Simulation summary

r2SCAN ΔSCF on r2SCAN+rVV10 geometries predicts that an N atom (in a molecule with no bond to the surface; bonded to 2 C and Sn; one of 3 alike) of intact adsorbed Sn(NMe2)4 on α-cristobalite SiO$_2$(101) surface with 2.4 OSi(CH3)3 and 2.4 OH groups per nm² (areal coverage of 0.61 per square nanometer) (remark: its lab check passed, but had no case like this; one of several forms of this termination; at best metastable, as a reacted form is lower) has a N 1s BE (vs. E$_{vac}$ of the adsorbate-free surface, one-point calibration to experiment) of 402.84 eV.

HSE06 ΔSCF on r2SCAN+rVV10 geometries predicts that a surface N atom (bonded to H and Si, and to Si of the adsorbate; accepting an H bond from N, donating an H bond to N; level with the adsorbate-free surface's top heavy atom) beside the adsorbed product of the step N-SiH2(NHtBu)* + NH2 → N-SiH(NH2)(NHtBu)* + H (earlier: SiH2(NHtBu)2 binds at N-H and loses NHtBu as tBuNH2) on β-Si$_3$N$_4$(0001) surface with 6.0 NH$_2$ and 6.0 NH groups per nm² (areal coverage of 0.67 per square nanometer) (remark: its lab check passed, but had no case like this; the product may have lower forms) has a N 1s BE (vs. E$_{vac}$ of the adsorbate-free surface, one-point calibration to experiment) of 401.20 eV and an E$_B$(N 1s) − E$_B$(substrate N 1s) of 0.77 eV.